| crystal | system | theory | remark | relative stacking energy (AbA BcB set to zero) [meV per unit cell] | vdW gap d_vdW (atomic plane to atomic plane) [Å] | potential step (top vacuum minus bottom vacuum) [mV] | interlayer shear frequency ω_S in the rigid-layer model [cm-1] | interlayer breathing mode of rigid layers [cm-1] |
|---|---|---|---|---|---|---|---|---|
| bilayer of WSSe (S-W-Se from the bottom) on MoSSe (S-Mo-Se from the bottom) in AbA CaC stacking | stacking listed bottom to top, anions in uppercase, layers strained to a common in-plane lattice constant | LDA | not checked against measurements | 8.39 | 3.024 | 1425.0 | 18.5 | 30.0 |